Computed values

When SnHfO3 (R-3, no. 148) is calculated with rev-vdW-DF2, the lattice constant a is 5.413 Å, the lattice constant c is 20.39 Å, the density is 6.649 g/cm³, the mean distance to the nearest neighbour is 2.102 Å and the mean spacing of the layers is 6.795 Å.